formula & functional & remark & bond dissociation energy at 0 K [eV] \\
\hline
cleavage of the MoH–H bond in gas-phase MoH$_2$ & r2SCAN-D4//ωB97X-D3(BJ) & not checked against measurements & 2.37 \\
cleavage of the WCl$_2$–S bond in gas-phase WSCl$_2$ & r2SCAN-D4//ωB97X-D3(BJ) & not checked against measurements; a ground state's spin is unsure & 5.74 \\